First-principles data

formula, case, method, remark, result
Si-terminated CoSi2(111)/Ru(0001) coincidence interface with Mg on the Co site, "solute coverage 1 atom per 0.86 nm², 7:13 coincidence cell, 5.2° rotation, Ru strained 2% and 2%", DFT-r2SCAN, "not checked against measurements; an idealized interface, with no sites tried inside the Ru", "segregation energy from its most stable form, off the lattice sites beside an empty Co site, in bulk CoSi2 (negative if bound) (most stable site) -2.49 eV"
substitutional Ti on the Co site at the coincidence-site interface of Si-terminated CoSi2(111) and Si-terminated 3C-SiC(111), "area per solute 1.10 nm², supercell with 9:13 surface cells, rotation angle 13.9°, in-plane strains in SiC of 1.5% and 1.5%", DFT-PBEsol, "not checked against measurements; an idealized interface, with no sites tried inside the SiC; may depend strongly on the coverage; the solute relaxes over 1 Å off that site", "segregation energy from its most stable form, off the lattice sites beside an empty Co site, in bulk CoSi2 (negative if bound) (most stable site) -0.70 eV"
Ti on the Co site at the CSL interface between Si-terminated CoSi2(111) and N-terminated TaN(0001) in the WC structure, "area per solute 0.86 nm², supercell with 7:12 surface cells, rotation angle 10.9°, in-plane strains in TaN of -2.2% and -2.2%", DFT-r2SCAN, "not checked against measurements; an idealized interface, with no sites tried inside the TaN; a lower structure may exist; the clean interface may be only metastable", "segregation energy from its most stable form, off the lattice sites beside an empty Co site, in bulk CoSi2 (negative if bound) (most stable site) -2.91 eV"
Ti substituting for Co at the coincidence interface of Si-terminated CoSi2(111) with Ti(0001), "solute coverage 1 atom per 0.86 nm², 7:12 coincidence cell, 10.9° rotation, Ti strained -2.2% and -2.2%", DFT-r2SCAN, "not checked against measurements; an idealized interface, with no sites tried inside the Ti; the partner has distorted; holds only for this coverage, and its sign changes in a wider cell; the host has moments that may be an artifact; the interface was relaxed in a higher electronic state; the solute relaxes over 1 Å off that site", "segregation energy from its most stable form, off the lattice sites beside an empty Co site, in bulk CoSi2 (negative if bound) (most stable site) 0.13 eV"
substitutional Mg on Co sites at the Σ11 (113)[1-10] symmetric tilt grain boundary of fluorite-type CoSi2, "solute on the Co site 0.5 Å away from the interface plane, boundary area of 0.94 nm² per solute atom", DFT-r2SCAN, not checked against measurements, "segregation energy from its most stable form, off the lattice sites beside an empty Co site, in bulk CoSi2 (negative if bound) -2.34 eV"
Mo_Co at the Si-terminated CoSi2(111)/β-Si3N4(0001) coincidence interface, "area per solute 0.49 nm², supercell with 4:1 surface cells, rotation angle 0°, in-plane strains in Si3N4 of -1.2% and -1.2%", RPBE, "not checked against measurements; an idealized interface, with no sites tried inside the Si3N4; depends on the coverage, as the cell is narrow", "segregation energy from its most stable form, off the lattice sites beside an empty Co site, in bulk CoSi2 (negative if bound) (most stable site) -1.08 eV"